PBEsol ΔSCF on r2SCAN+rVV10 geometries run on (-111)-oriented monoclinic HfO2 after surface hydroxylation (2.3 × 10¹⁴ terminal and 2.3 × 10¹⁴ bridging OH groups/cm²), C atom (in C4H12N2Sb; bonded to 3 H and N; 1.1 Å above the adsorbate-free surface's top heavy atom; one of 3 alike) of the adsorbed product of the step O-H* + Sb(NMe2)3 → O-Sb(NMe2)2* + HNMe2, areal coverage of 0.76 per square nanometer (remark: its lab check passed, but had no case like this; the product may have lower forms; less sure, as electrons probably drifted into a level that the hole pulls down) finished: C 1s core ionization energy (relative to the vacuum level of the surface with no adsorbate, calibrated using one experimental peak) = 290.72 eV
RPBE ΔSCF on r2SCAN+rVV10 geometries run on pristine TiN (100) facet, C atom (in C6H14N; bonded to H, N and 2 C; one of 2 alike) of the adsorbed product of the step SiH3* → SiH2* + H* (earlier: SiH3(NiPr2) dissociates at its bond to NiPr2), areal coverage of 0.86 per square nanometer (remark: its lab check passed, but had no case like this; the product may have lower forms; the hole is probably overscreened in this small cell) finished: C 1s core-level binding energy (CLBE, Fermi-level reference, aligned to one measured peak) = 286.21 eV
HSE06 ΔSCF on r2SCAN+rVV10 geometries run on bare (100)-oriented germanium surface with asymmetric dimers in a primitive (2×2) pattern, C atom (in C8H13Pt; bonded to H, 2 C and Pt; one of 4 alike) of reacted Pt(MeCp)Me3 (split into C8H13Pt (on Ge) and CH3 (on Ge)), areal coverage of 0.78 per square nanometer (remark: its lab check passed, but had no case like this; other products may be lower) finished: C 1s core ionization energy (relative to the vacuum level of the surface with no adsorbate, calibrated using one experimental peak) = 289.44 eV
HSE06 ΔSCF on r2SCAN+rVV10 geometries run on hydroxylated m-ZrO2(-111) at a bridging OH coverage of 4.5 nm⁻², C atom (bonded to 3 H and C; one of 3 alike) of intact adsorbed tBuCOOH, areal coverage of 0.75 per square nanometer (remark: its lab check passed, but had no case like this; at best metastable, as a reacted form is lower) finished: C 1s core ionization energy (relative to the vacuum level of the surface with no adsorbate, calibrated using one experimental peak) = 290.22 eV
PBEsol ΔSCF on r2SCAN+rVV10 geometries run on silylated SiO2 (α-cristobalite, (101) face) with 2.4 –OSi(CH₃)₃ and 2.4 residual OH per nm², C atom (in a molecule with no bond to the surface; bonded to 2 H, C and Si) of intact adsorbed Si(nPr)(OMe)3, areal coverage of 0.61 per square nanometer (remark: its lab check passed, but had no case like this; one of several forms of this termination) finished: C 1s core ionization energy (relative to the vacuum level of the surface with no adsorbate, calibrated using one experimental peak) = 289.53 eV
PBEsol ΔSCF on r2SCAN+rVV10 geometries run on clean (111) surface of copper, C atom (bonded to 3 H and N; one of 6 alike) of intact adsorbed As(NMe2)3, areal coverage of 1.14 per square nanometer (remark: its lab check passed, but had no case like this; the hole is probably overscreened in this small cell) finished: C 1s core-level binding energy (CLBE, Fermi-level reference, aligned to one measured peak) = 285.65 eV
r2SCAN ΔSCF on r2SCAN+rVV10 geometries run on clean (111) surface of iridium, C atom (in C5H4; bonded to H and 2 C, and to Ir of the surface; C-C 1.42 to 1.48 Å, C-surface Ir 2.32 Å; one of 2 alike) of the adsorbed product of the step C5H5* → C5H4* + H* (earlier: Cp is adsorbed alone), areal coverage of 0.98 per square nanometer (remark: its lab check passed, but had no case like this; the product may have lower forms) finished: C 1s core-level binding energy (CLBE, Fermi-level reference, aligned to one measured peak) = 284.19 eV
r2SCAN ΔSCF on r2SCAN+rVV10 geometries run on clean (110) surface of tungsten, C atom (in C2H6N; bonded to 3 H and N; one of 2 alike) of the adsorbed product of the step Ta(NMe2)5 → Ta(NMe2)4* + NMe2*, areal coverage of 0.88 per square nanometer (remark: its lab check passed, but had no case like this; the product may have lower forms) finished: C 1s core-level binding energy (CLBE, Fermi-level reference, aligned to one measured peak) = 285.57 eV
r2SCAN ΔSCF on r2SCAN+rVV10 geometries run on hydroxylated α-Al2O3(0001) termination with 15.3 μ-OH/nm², C atom (in a molecule with no bond to the surface; bonded to 3 H and Si; one of 3 alike) of intact adsorbed SiMe3(NEt2), areal coverage of 0.73 per square nanometer (remark: its lab check passed, but had no case like this) finished: C 1s core ionization energy (relative to the vacuum level of the surface with no adsorbate, calibrated using one experimental peak) = 288.98 eV
RPBE ΔSCF on r2SCAN+rVV10 geometries run on clean (111) surface of rhodium, C atom (bonded to 2 C, and to 2 Rh of the surface) of intact adsorbed dicobalt hexacarbonyl tert-butylacetylene, areal coverage of 1.01 per square nanometer (remark: its lab check passed, but had no case like this; partly dissociated, with a bond stretched by over 18%; at best metastable, as a reacted form is lower) finished: C 1s core-level binding energy (CLBE, Fermi-level reference, aligned to one measured peak) = 283.70 eV
r2SCAN ΔSCF on r2SCAN+rVV10 geometries run on F/AlN(0001) at θ = 0.75 F per surface Al, C atom (bonded to H and 2 C; C-C 1.39 Å) of intact adsorbed aniline, areal coverage of 1.00 per square nanometer (remark: its lab check passed, but had no case like this; the slab has an unscreened polarization field; the slab's own field lowers the top's lines by roughly 0.55 eV against the substrate's; a bond of the surface opens) finished: C 1s core ionization energy (relative to the vacuum level of the surface with no adsorbate, calibrated using one experimental peak) = 290.81 eV
HSE06 ΔSCF on r2SCAN+rVV10 geometries run on adsorbate-free β-Si3N4(0001), C atom (in CH3; bonded to 3 H, and to Si of the surface) of reacted Pt(MeCp)Me3 (split into C9H15Pt (on N and Si) and H (on N)), areal coverage of 0.67 per square nanometer (remark: its lab check passed, but had no case like this; the surface is metastable, as it has a lower form; other products may be lower) finished: C 1s core ionization energy (relative to the vacuum level of the surface with no adsorbate, calibrated using one experimental peak) = 290.05 eV